Simulation summary

Task: estimate the r2SCAN with HSE06's shift result for Ge0.44Se0.32Sb0.24 glass (remark: a learned potential made the glass; this method failed a lab check: Tauc gap, between like materials).
Answer: computed Tauc optical gap 0.338 eV

Q: What does r2SCAN with HSE06's shift give for hafnium zirconium oxynitride glass (Hf0.82Zr0.18O1.505N0.33) (remark: a learned potential made the glass)?
A: The computed Tauc optical gap is 3.84 eV and the refractive index at 633 nm is 2.244.